* disordered RuO2 layer on Ru(0001), with 3.8 OH per nm² (a model of ruthenium's native oxide), reaction O-H* + Ru(EtCp)2 → O-Ru(EtCp)* + EtCpH (Ru(EtCp)2 = bis(ethylcyclopentadienyl)ruthenium) at a full inhibitor layer of butanethiol (bound by BuSH + OH* → C4H9S* + H2O; 3.8 per nm²), less one molecule per cell,, 1.57 nm² cell: r2SCAN+rVV10 (remark: not checked against measurements; its electronic state is in doubt; one patch of a glass that a learned potential made; the reference layer relaxed to a lower form) reaction energy (from the separated reactants to the adsorbed products) 1.65 eV, reaction energy (from the separated reactants to the separated products) 1.76 eV
* SiO2(101) (α-cristobalite, 4.9 single SiOH/nm²), reaction Ru(tmm)(CO)3 → Ru(tmm)(CO)2* + CO (Ru(tmm)(CO)3 = tricarbonyl(trimethylenemethane)ruthenium), cell footprint 1.63 nm², gas pressure set to 10 Pa: transition-state theory on optB88-vdW//r2SCAN+rVV10 (remark: r2SCAN+rVV10 missed its lab check on sticking probabilities; a lower path may exist) log10 of the net rate per site in s⁻¹, ignoring competing reactions (150 °C) -11.4, log10 of the net rate per site in s⁻¹, ignoring competing reactions (250 °C) -9.3, log10 of the net rate per site in s⁻¹, ignoring competing reactions (350 °C) -7.7, log10 of the net rate per site in s⁻¹, ignoring competing reactions (450 °C) -6.6
* a-HfO2 with a surface OH coverage of 6.7 per nm², reaction SiMe3(NEt2) → SiMe3* + NEt2* (with one of the surface's OH pulled off it and onto the Si, so that the unit has no bond to the surface; SiMe3(NEt2) = (diethylamino)trimethylsilane), cell footprint 1.19 nm², gas pressure set to 10 Pa: transition-state theory on r2SCAN+rVV10 (remark: this method missed its lab check on sticking probabilities; one patch of a glass that a learned potential made; with estimated vibrations) log10 of the prefactor of the reaction from the adsorbed state in s⁻¹ (250 °C) 11.0, log10 of the rate constant of the reaction from the adsorbed state in s⁻¹ (250 °C) -4.7
* β-Si3N4(0001) with 6.0 OH and 6.0 NH per nm², carrying the product of O-H* + MoCp2H2 → O-MoH(C5H5)2* + H2, H2 adsorbed, cell footprint 1.50 nm², gas pressure set to 10 Pa: transition-state theory on optB88-vdW//r2SCAN+rVV10 (remark: not checked against measurements; the slab has a lower form) log10 of the equilibrium fractional coverage by the intact molecule, ignoring reactions (250 °C) -7.2
* pristine Ru(0001), bis(hexafluoroacetylacetonato)copper adsorbed on a full inhibitor layer of aniline (bound by aniline → C6H6N* + ½ H2; 1.9 per nm²), cell footprint 1.57 nm²: rev-vdW-DF2//r2SCAN+rVV10 (remark: not checked against measurements) molecular adsorption energy (negative if bound) -1.96 eV
* pristine W(110), reaction C6H6N* + NH3 → aniline + NH2* at a full inhibitor layer of aniline (bound by aniline → C6H6N* + ½ H2; 2.7 per nm²), cell footprint 1.48 nm², gas pressure set to 10 Pa: transition-state theory on optB88-vdW//r2SCAN+rVV10 (remark: r2SCAN+rVV10 missed its lab check on layers' densities and losses) log10 of the reverse rate constant in s⁻¹ (250 °C) 12.8, Arrhenius activation energy of desorption of the gaseous product (250 °C) 0.85 eV, log10 of the rate constant of desorption of the gaseous product in s⁻¹ (250 °C) 11.4, log10 of the reaction probability per collision (250 °C) -9.5
* clean (100) surface of TiN, Mo(CO)6 adsorbed on a full inhibitor layer of butanoic acid (bound by nPrCOOH → C4H7O2* + ½ H2; 5.6 per nm²), less one molecule per cell,, cell footprint 1.78 nm²: r2SCAN+rVV10 (remark: not checked against measurements) molecular adsorption energy (negative if bound) -0.39 eV
* pristine Mo(110), MoCl5 adsorbed on a full inhibitor layer of benzoic acid (bound by PhCOOH → C7H5O2* + ½ H2; 2.0 per nm²), cell footprint 1.54 nm², gas pressure set to 10 Pa: transition-state theory on r2SCAN+rVV10 (remark: not checked against measurements; with estimated vibrations) log10 of the equilibrium fractional coverage by the intact molecule, ignoring reactions (400 °C) 0.0
* a-MoO3 surface (4.1 OH nm⁻²) representing the native oxide of molybdenum, reaction C2H3O2* + H2O → AcOH + OH* at a full inhibitor layer of acetic acid (bound by AcOH + OH* → C2H3O2* + H2O; 4.1 per nm²), cell footprint 1.46 nm²: optB88-vdW//r2SCAN+rVV10 (remark: r2SCAN+rVV10 missed its lab check on layers' densities and losses; one patch of a glass that a learned potential made) reaction energy (from the separated reactants to the separated products) -0.26 eV
* pristine C54-TiSi2(001), reaction [C2H5O]* + MoCl5 → Cl* + [C2H5O]MoCl4 at a full inhibitor layer of ethanol (bound by EtOH → C2H5O* + H*; 5.1 per nm²), cell footprint 1.57 nm²: optB88-vdW//r2SCAN+rVV10 (remark: not checked against measurements; an unconfirmed saddle; the slab has a lower form) transition-state energy (relative to the separated reactants) -0.62 eV
* pristine Cu(111), reaction HfCl4 → HfCl3* + Cl* at a full inhibitor layer of imidazole (bound by imidazole → C3H3N2* + ½ H2; 6.1 per nm²), less one molecule per cell,, cell footprint 1.48 nm², gas pressure set to 10 Pa: transition-state theory on r2SCAN+rVV10 (remark: not checked against measurements; with estimated vibrations) log10 of the prefactor of the reaction from the adsorbed state in s⁻¹ (250 °C) 13.1, log10 of the rate constant of the reaction from the adsorbed state in s⁻¹ (250 °C) -0.8
* pristine Ir(111), reaction C4H9S* → C4H9* + S* at a full inhibitor layer of butanethiol (bound by BuSH → C4H9S* + ½ H2; 5.7 per nm²), cell footprint 1.59 nm²: transition-state theory on r2SCAN+rVV10 (remark: this method missed its lab check on layers' densities and losses; the loss may only thin the layer; the product can fall back, so it assumes a further step that takes 1 s; the products may lie far above their lowest places; with estimated vibrations) log10 of the net rate per site in s⁻¹, ignoring competing reactions (150 °C) -0.8, log10 of the net rate per site in s⁻¹, ignoring competing reactions (250 °C) -0.7, log10 of the net rate per site in s⁻¹, ignoring competing reactions (350 °C) -0.6, log10 of the net rate per site in s⁻¹, ignoring competing reactions (450 °C) -0.6
* AlN(0001), with NH2 on three in four of the top Al atoms and NH3 on the rest, carrying the product of N-H* + MoOF4 → N-MoOF3* + HF, reaction MoOF3* + H2 → MoHF3(OH)*, 1.00 nm² cell: ωB97M-V//r2SCAN+rVV10 (remark: not checked against measurements; the adsorbed and transition states count from slightly different forms of the surface; the polar slab has an unscreened field; the precursor's own reaction is doubtful; the reference surface relaxed to a lower form) activation barrier (from the adsorbed state) 1.96 eV
* Si(100)-(2×1):H with one H per dimer atom, reaction Si-H* + MoOCl4 → Si-Cl* + MoHOCl3, cell footprint 1.18 nm², gas pressure set to 10 Pa: transition-state theory on optB88-vdW//r2SCAN+rVV10 (remark: r2SCAN+rVV10 missed its lab check on sticking probabilities; an electron probably moves on adsorption) Arrhenius activation energy of the reaction from the adsorbed state (250 °C) 0.85 eV, log10 of the rate constant of the reaction from the adsorbed state in s⁻¹ (250 °C) 4.0
* clean (110) surface of NiAl, reaction [C6H6N]* + Ru(EtCp)2 → EtCp* + [C6H6N]Ru(EtCp) (Ru(EtCp)2 = bis(ethylcyclopentadienyl)ruthenium) at a full inhibitor layer of aniline (bound by aniline → C6H6N* + ½ H2; 4.3 per nm²), less one molecule per cell,, cell footprint 0.92 nm²: optB88-vdW//r2SCAN+rVV10 (remark: not checked against measurements; a higher saddle may lie on the way; a lower path may exist; from a constrained structure, not a true saddle) transition-state energy (relative to the separated reactants) 3.08 eV
* bare cubic-phase TaN(100) with a distortion, reaction C2H3O2* → CH3* + CO2 at a full inhibitor layer of acetic acid (bound by AcOH → C2H3O2* + ½ H2; 5.2 per nm²), cell footprint 1.54 nm²: transition-state theory on optB88-vdW//r2SCAN+rVV10 (remark: r2SCAN+rVV10 missed its lab check on layers' densities and losses; a structure isn't fully relaxed; the ideal slab's distortion is peculiar to this cell; with estimated vibrations) Arrhenius activation energy of desorption of the gaseous product (250 °C) 0.66 eV, log10 of the rate constant of desorption of the gaseous product in s⁻¹ (250 °C) 9.5
* amorphous Al2O3 with 7.2 OH per nm², reaction MoCl5 → MoCl4* + Cl* at a full inhibitor layer of phenylphosphonic acid (bound by PhPO3H2 + OH* → PC6H6O3* + H2O; 3.6 per nm²), 1.11 nm² cell, gas at 10 Pa: transition-state theory on optB88-vdW//r2SCAN+rVV10 (remark: not checked against measurements; a higher saddle may lie on the way; an unconfirmed saddle; one patch of a glass that a learned potential made; the slab has a lower form; with estimated vibrations) log10 of the rate constant of the reaction from the adsorbed state in s⁻¹ (400 °C) -11.8